Formula & Space group & System & Functional & Remark & Result & expt. \\
\hline
NbS & P3m1 & B substituting for S, 1 in 18 & PET-MAD-S 1.6 (machine-learned potential) & - & substitution energy 0.90 eV & - \\
hexagonal Cd3S2Te & P6_3mc, hexagonal & (10-10) face, 7.4 Å film & HISS & - & IP 5.86 eV & - \\
orthorhombic WCrO4 & Cmmm, orthorhombic & Sb incorporated on the W sublattice, 1 in 4 & HSE & not the ground state; doubtful: the cells may differ in a second way, such as a distortion that only some of them made, so their differences needn't come from the stated change & DOS near E_F (about ±0.4 eV) 0.004 states/eV per atom; total spin magnetic moment of the cell 13 μ_B & - \\
Sr2PbSnO6 & P21/c & neutral O vacancy (site 1 of 3), 40-atom cell & AM05 & - & calculated largest spacing between adjacent energy levels near the Fermi level 0.981 eV; calculated ε(lowest unoccupied) − ε(highest occupied) 0.981 eV & - \\
ZrTi2Sn2S10 & - & sheet & GGA-PBEsol & - & electron affinity 5.80 eV & - \\
Cr4SnSe8 & R-3m & - & GGA-PBEsol & - & cell parameter a 7.051 angstrom; unit-cell parameter c 20.64 angstrom & - \\
tetragonal Nb5Pd4Au & P4/mmm, tetragonal & (110) face, 3.9 Å film & HSE & doubtful: it includes the strain energy of another functional's geometry & γ_surf 2.12 J/m² & - \\
rhombohedral Y8PSe4S3 & R-3m, rhombohedral & neutral P antisite on the Se site (site 1 of 2), 32-atom cell, from the pure elements & r²SCAN & - & formation energy 0.22 eV & - \\
B20 NiSi & P2_13, cubic & Au incorporated on the Si sublattice, 1 in 16 & r²SCAN & - & DOS near E_F (about ±0.4 eV) 0.301 states/eV per atom & - \\
tetragonal Al2GeS & I-42d, tetragonal & - & rSCAN & - & average electron effective mass 0.32 mₑ & - \\
monoclinic BaSnCuSe3 & P2_1/m, monoclinic & (010) face, 8.3 Å film & HSE & doubtful: this k-mesh is coarse for a metal & electron affinity 3.27 eV & - \\
NbMoSi & Pnma & (001) surface, 4.0 Å film & SCAN+rVV10 & - & DOS near E_F (about ±0.2 eV) 0.862 states/eV per atom & - \\
tetragonal Mg2WRh3 & P4/mmm, tetragonal & Zn incorporated on the Mg sublattice, 1 in 8 & HSE & - & DOS near E_F (about ±0.4 eV) 0.444 states/eV per atom & - \\
hexagonal Nb3Zr3GeSi2 & P-62m, hexagonal & - & PET-MAD-S 1.6 (machine-learned potential) & - & elastic modulus C44 78.48 GPa; maximum zone-centre phonon frequency ω_max of the modelled cell 381.3 cm^-1; ν_H 0.291; longitudinal wave velocity of the polycrystalline aggregate 5.776 km/s; transverse wave speed c_T in a polycrystalline solid 3.134 km/s; Debye characteristic temperature from elastic data 395.0 K & - \\
triclinic Pd13Pt2Au18 & P1, triclinic & close pair & GGA-PBEsol & - & DOS near E_F (about ±0.4 eV) 0.794 states/eV per atom; pair association energy (negative favors association) 0.053 eV & - \\
YMn6Ge6 & P6/mmm & (10-11) surface, 3.9 Å film & r²SCAN & - & average nearest-neighbor distance 2.535 angstrom; z_max − z_min of the slab's atomic positions 5.151 angstrom; minimum nearest-neighbour distance 2.473 angstrom & - \\
Cs2NbSeCl5 & I4mm & (100) surface, 14.6 Å film & HSE12 & - & calculated E_g (direct) 3.125 eV & - \\
Cu2SiSe3 & Imm2 & (010) surface, 11.5 Å film & GGA-PBEsol & - & γ_surf 0.29 J/m² & - \\
Ni3Sn4 & R-3m & (0001) surface, 8.7 Å film & BEEF-vdW & - & calculated band-gap energy 0.00 eV & bulk Ni3Sn4 (C2/m): band gap = 0 eV (metallic, no gap) \\
triclinic Sc6P2As3Sb & P-1, triclinic & - & HSE & - & DOS near E_F (about ±0.4 eV) 0.097 states/eV per atom & - \\
rhombohedral MnB2GeO6 & R-3, rhombohedral & Si incorporated on the B sublattice, 1 in 8 & MS-PBEl & doubtful: it includes the strain energy of another functional's geometry & substitution energy 1.72 eV & - \\
PtNi3Si5 & P3m1 & neutral Ni vacancy (next to 4 Si), 36-atom cell, from the pure elements & r²SCAN & - & formation energy 0.67 eV & - \\
chalcopyrite AgAlTe2 & - & Cd incorporated on the Ag sublattice, 1 in 8 & r²SCAN+rVV10 & doubtful: it includes the strain energy of another functional's geometry & substitution energy 0.97 eV & - \\
tetragonal CaZrIr2Al & I-4m2, tetragonal & (100) face, 6.3 Å film & GGA-PBEsol & doubtful & DOS near E_F (about ±0.2 eV) 0.582 states/eV per atom & - \\
InSnBi & I4mm & (100) surface, 3.6 Å film & GGA-PBEsol & - & DOS near E_F (about ±0.2 eV) 0.558 states/eV per atom & - \\
trigonal Mo2C & P-31m, trigonal & - & r²SCAN & - & DOS near E_F (about ±0.4 eV) 0.609 states/eV per atom & - \\
trigonal Al3PAsSb & P3m1, trigonal & Si incorporated on the As sublattice (site 1 of 2), 1 in 8 & HSE & - & calculated ε(lowest unoccupied) − ε(highest occupied) 0.000 eV & - \\
BaGa3 & P63/mmc & (10-11) surface, 3.6 Å film & HSE & - & IP 4.00 eV & - \\
orthorhombic Cs5Nb2S4Cl9 & Immm, orthorhombic & - & SG4 & - & calculated largest spacing between adjacent energy levels near the Fermi level 1.846 eV; calculated ε(lowest unoccupied) − ε(highest occupied) 1.846 eV & - \\
V8Ir & I4/mmm & - & HISS & - & DOS near E_F (about ±0.2 eV) 0.853 states/eV per atom & - \\
rhombohedral Hf3VTe8 & R-3m, rhombohedral & atomically thin sheet, 2 layers & HSE06+D3(BJ) & doubtful: this k-mesh is coarse for a metal & WF 5.21 eV & - \\
orthorhombic CuSiO3 & Pmma, orthorhombic & P incorporated on the Si sublattice, 25% P & HSE12s & not the ground state & calculated ε(lowest unoccupied) − ε(highest occupied) 0.000 eV; total spin magnetic moment of the cell 3 μ_B; maximum local spin moment 0.612 μ_B & - \\